Calculations on neutral vanadium on the S site in Na2SVO4F3 in P-1 (44-atom cell) with r²SCAN yield a total spin moment ms of the cell of 7 μB and a maximum local spin moment of 1.593 μB.
Calculations on Pt substituting for Ni (6-fold site) in BaCaNi4Ge2 in P-6m2 (1 in 16) with r²SCAN yield a unit-cell parameter a of 4.116 Å, a cell parameter along the c axis of 10.47 Å, a doped-site bond distance d_avg, averaged over the 6 nearest neighbours of 2.531 Å and a relative variation of the volume per atom of 1.232 %.
With GGA-PBEsol, we obtain for the (100) surface of Fr2RbNbTe4 in I-42m (18.4 Å film) (remark: doubtful: the cells may differ in a second way, such as a distortion that only some of them made, so their differences needn't come from the stated change) a surface energy γ of 0.10 J m-2.
With r²SCAN+SOC, we obtain for the point defect Vac_Bi⁰ in AuBi2Sb in R-3m (28-atom cell, from the pure elements) (remark: doubtful: it includes the strain energy of another functional's geometry) a formation energy E_f of 0.93 eV.
With r²SCAN, we obtain for the point defect Vac_O⁰ (next to 1 Fe and 1 Ta) in K3Ta2FeO9 in P-3m1 (30-atom cell) a mean outward displacement of first-shell atoms from the defect site of 0.255 Å and a maximum change in position of a host atom of 0.313 Å.
Calculations on Te substituting for Al in chalcopyrite AgAlS2 in I-42d (1 in 10) with r²SCAN yield a unit-cell parameter a of 5.723 Å, a cell parameter along the c axis of 10.59 Å, a doped-site bond distance d_avg, averaged over the 4 nearest neighbours of 2.677 Å and a relative variation of the volume per atom of 2.110 %.
Calculations on the point defect Mg_Al (site 1 of 2) in Ga3Al2N4P in Cm (1 in 6) with r²SCAN yield a unit-cell parameter a of 10.97 Å, a lattice parameter b of 3.222 Å, a cell parameter along the c axis of 8.143 Å, a doped-site bond distance d_avg, averaged over the 4 nearest neighbours of 2.086 Å and a relative variation of the volume per atom of 0.897 %.
Calculations on the point defect Vac_O⁰ (3-fold site) in PtAgBi2O6 in R3 (30-atom cell) with GGA-PBEsol (remark: doubtful: the average over energy may be far from the value at the Fermi level itself, and can even change the other way) yield a D(E) averaged from about 0.4 eV below to about 0.4 eV above EF of 0.355 states/eV per atom.
Calculations on the point defect Hf_Nb in KNbO3 in Fd-3m (1 in 8) with r²SCAN yield a unit-cell parameter a of 10.63 Å, a doped-site bond distance d_avg, averaged over the 6 nearest neighbours of 2.074 Å and a relative variation of the volume per atom of 1.280 %.
With GGA-PBEsol, we obtain for a (110) slab of Fr2ScInCl6 in Fm-3m (15.4 Å film) an ionization energy of 5.76 eV.
With GGA-PBEsol, we obtain for a (11-20) slab of Ti4SnPN2 in P-6m2 (4.7 Å film) a work function φ of 3.71 eV.
With HSE, we obtain for the (100) surface of La6ZnIn5 in Cmmm (8.2 Å film) (remark: doubtful: it includes the strain energy of another functional's geometry) a surface energy γ of 0.88 J m-2.
Calculations on the point defect Pd_Pt in BaPtP2 in P2/m (1 in 8) with r²SCAN yield a substitutional energy of 0.54 eV.
With r²SCAN, we obtain for the point defect Vac_Ga⁰ in Y5Ga2Sn in Fmmm (32-atom cell) a mean outward displacement of first-shell atoms from the defect site of 0.015 Å and a maximum change in position of a host atom of 0.169 Å.
With r²SCAN, we obtain for the point defect Ge_Sb in Hf3Ti7Ga3Sb3 in P-62m (1 in 6) a substitutional energy of -0.48 eV.
With GGA-PBEsol, we obtain for RbCsAu4AsP in F222 an average volume per atom of 32.4 Å³/atom.
With r²SCAN, we obtain for the point defect Ge_Si (site 2 of 3) in SiC in C2 (1 in 15) (remark: doubtful: the cells may differ in a second way, such as a distortion that only some of them made, so their differences needn't come from the stated change) a unit-cell parameter a of 4.284 Å, a lattice parameter b of 14.05 Å, a cell parameter along the c axis of 2.938 Å, a doped-site bond distance d_avg, averaged over the 2 nearest neighbours of 1.956 Å and a relative variation of the volume per atom of 0.919 %.
Calculations on the point defect Vac_Cd⁰ (site 1 of 2) in Cd2AlBiO6 in R3 (40-atom cell) with r²SCAN yield a total spin moment ms of the cell of 2 μB and a maximum local spin moment of 0.193 μB.
With PET-OMAD-S (machine-learned potential), we obtain for In3Bi3SeS7 in Cm an average volume per atom of 26.7 Å³/atom.
With v2-sregTM, we obtain for YZrPSe in R3m a D(E) averaged from about 0.4 eV below to about 0.4 eV above EF of 0.344 states/eV per atom.
With HSE, we obtain for a (101) slab of Ca3Ga2O6 in I4/mmm (7.4 Å film) a surface energy γ of 0.76 J m-2.
Calculations on a (100) slab of LiEuO2 in Pnma (5.6 Å film) with r²SCAN yield an electron affinity χ of 3.82 eV.
With r²SCAN+D3(BJ)+SOC, we obtain for ordered Hf1.5Zr0.5Rh in P4/mmm a D(E) averaged from about 0.2 eV below to about 0.2 eV above EF of 0.740 states/eV per atom.
With r²SCAN, we obtain for the point defect Se_Ga in Ga2S2Te in I4_1md (1 in 12) a total spin moment ms of the cell of 1 μB and a maximum local spin moment of 0.190 μB.
With CHGNet 0.3.0 (machine-learned potential), we obtain for the (10-10) surface of Cs2LiCrBr6 in P-3m1 (19.3 Å film) a surface energy γ of 0.04 J m-2.
With r²SCAN+D3(BJ), we obtain for Ga2PbBr6 in R3 a C33 of 18.84 GPa, a C44 of 3.68 GPa and a Poisson's ratio (Hill) of 0.282.
Calculations on Ti8Co3Ni in C2/m with EAM (force field) yield a S-wave velocity of the polycrystalline material of 2.513 km s⁻¹ and a ΘD (elastic) of 339.0 K.
With r²SCAN, we obtain for Cu2HfSeS2 in P2_1/m an avg. NN distance (S) of 2.283 Å and an avg. NN distance (Se) of 2.363 Å.
With rMS-RPBEl, we obtain for a sheet of Ge8SeS3Te4 (remark: doubtful) an electron affinity χ of 3.35 eV.
With PET-OMat-S (machine-learned potential), we obtain for Ti3Rh2Pt2 in C2/m a lowest q = 0 optical phonon frequency ν_opt (minus sign if imaginary) of 86.79 cm⁻¹.
Calculations on the point defect Cd_Mg in Li2Mg2BiAs in P-4m2 (1 in 8) with r²SCAN yield a unit-cell parameter a of 4.561 Å, a cell parameter along the c axis of 6.518 Å, a doped-site bond distance d_avg, averaged over the 10 nearest neighbours of 3.062 Å and a relative variation of the volume per atom of 0.579 %.
With r²SCAN, we obtain for YTi2Al4 in I4/mmm a unit-cell parameter a of 6.868 Å, a cell parameter along the c axis of 5.434 Å, a D_calc of 3.790 g/cc, a nearest-neighbor distance averaged over all atoms of 2.733 Å and a shortest interatomic distance d_min of 2.684 Å.